According to optB88-vdW//rev-vdW-DF2, the reaction Ru(CH2CHCHCH2)(PhEt)* → Ru(cyclo[C(CHCH3)CHCHCHCHCH])(CH2CHCHCH2)* + H* on Ru(0001) precovered with 7.5 CO per nm² (1.59 nm² cell, PhEt: ethylbenzene) (remark: the same calculation in rev-vdW-DF2 missed its lab check on clean surfaces' barriers) has an apparent activation energy relative to the gas-phase reactant of -1.17 eV and a transition-state destabilisation relative to the clean surface, both energies referenced to the gas (positive = less stable) of 1.57 eV.
According to rev-vdW-DF2, the loss of one O atom from adsorbed MoOF4 to the Mo(110) surface, leaving MoF4* and O*, at a CO precoverage of 10.7 per nm² (supercell area of 1.12 nm²) (remark: this method missed its lab check on clean surfaces' barriers; the barrier may be far too high, as the path may not begin at the reactant's lowest pose; the saddle has no imaginary mode on a rigid slab; any barrier to entering the layer is left out) has an apparent activation energy relative to the gas-phase reactant of -0.28 eV.
According to optB88-vdW//rev-vdW-DF2, the reaction SiH3Cl* → SiH2Cl* + H* on Co/Si-terminated CoSi(100) precovered with 3.2 Me-amd per nm² (1.56 nm² cell, Me-amd: N,N'-dimethylacetamidinate) (remark: the same calculation in rev-vdW-DF2 missed its lab check on clean surfaces' barriers; the layer has a lower arrangement that the search missed; the surface itself rearranges; the layer rearranges into a higher form than its reference, and a lower one may exist) has an apparent activation energy relative to the gas-phase reactant of -0.45 eV.
According to r2SCAN+rVV10//rev-vdW-DF2, SiH2I2* → SiHI2* + H* on tetragonal WSi2(112), Si-terminated, 6.4 CH nm⁻² precoverage (supercell area of 1.24 nm²) (remark: the same calculation in rev-vdW-DF2 missed its lab check on clean surfaces' barriers; the surface itself rearranges; the layer rearranges into a higher form than its reference, and a lower one may exist; any barrier to entering the layer is left out; the saddle is mainly another motion than the bond's breaking) has an apparent activation energy relative to the gas-phase reactant of 0.10 eV.